1. Ca2Au3 (#164), at the lattice parameters of Ca2Cu3: HISS theoretical E_gap 0.0 eV
2. TiSe (P63/mmc), +1% uniaxial strain along [0001], other dimensions held: rMS-RPBEl theoretical E_gap 0.0 eV
3. K2CdSiS4 (I-42m): BEEF-vdW theoretical E_gap 2.9 eV
4. Ga3Al2N2P3 (#119): HSE06 theoretical E_gap 0.8 eV
5. KMgCuSe2 (#13): DD-r²SCANH theoretical E_gap 4.1 eV
6. Al2PSb (R3m), at 1 GPa: B1WC theoretical E_gap 1.1 eV
7. TaNbCo2SiGe (#82): HSE06 theoretical E_gap 1.7 eV
8. MoN2F4 (#2), +1.6% strain applied along the [100] axis: LDA theoretical E_gap 0.0 eV
9. I (#13), -2% isotropic strain within the (001) plane: LDA theoretical E_gap 0.5 eV; vs measured: unstrained I2 (orthorhombic): band gap 1.3 eV (approximate value)
10. Al4PAs2Sb (#111): HISS theoretical E_gap 1.5 eV
11. YAgS2 (#10): evGW0@r²SCAN theoretical E_gap 3.3 eV
12. Zn4SSeTe2 (#121): WC theoretical E_gap 0.9 eV